With PBEsol, we obtain for Sc<sub>5</sub>Al<sub>2</sub>P<sub>7</sub> (#12) ((010) biaxial strain, ε = +1%) a density of states within about 0.4 eV of the Fermi level of 0.172 states/eV per atom, an energy relative to the unstrained cell of 2.527 meV/atom and a mean in-plane stress, positive in tension of 2.340 GPa.

With HSE06@PBE, we obtain for LaKO<sub>2</sub> (#194) (at 1 GPa) a calculated band gap of 2.6 eV.